formula, space group, case, functional, result
Mg2SrH6, "P-31m, No. 162", -, DFT (r2SCAN), mean electron effective mass 0.51 m_e
GaZnAu2Sr, "I-4m2, No. 119", -, DFT (r2SCAN), formation energy -0.60 eV/atom
(100) PbCs2Br4 surface, "C2/m, No. 12", 12.5 Å thin film, hybrid DFT (HSE06), calculated smallest direct gap 4.081 eV
Ag3Pt2, "R-3m, No. 166", -, rev-vdW-DF2, density of states within about 0.4 eV of the Fermi level 0.402 states/eV per atom